First-principles data

When lithium replacing gallium (Li_Ga) in GaN (charge -1, spin 1/2, about C3v symmetry, nucleus: Ga with 4 N at 1.93 to 1.96 Å, 1.94 Å from the atom with the most spin, mean of 3 alike) is calculated with DFT-HSE06 (remark: the isotropic part lacks core polarization), the ⁶⁹Ga A-tensor eigenvalue of least magnitude is -92.8 MHz, the intermediate-magnitude principal value of the ⁶⁹Ga hyperfine tensor is -93.3 MHz and the principal value of A(⁶⁹Ga) with the greatest magnitude is -94.2 MHz.
When zinc replacing gallium (Zn_Ga) in β-Ga₂O₃ (charge +1, spin 1, on the Ga site with 4 O at a mean 1.84 Å, about Cs symmetry, nucleus: Ga with 4 O at 1.81 to 1.91 Å, 1.91 Å from the atom with the most spin, mean of 2 alike) is calculated with DFT-HSE06 (remark: the isotropic part lacks core polarization), the ⁶⁹Ga A-tensor eigenvalue of least magnitude is -31.1 MHz, the intermediate-magnitude principal value of the ⁶⁹Ga hyperfine tensor is -32.0 MHz and the principal value of A(⁶⁹Ga) with the greatest magnitude is -32.8 MHz.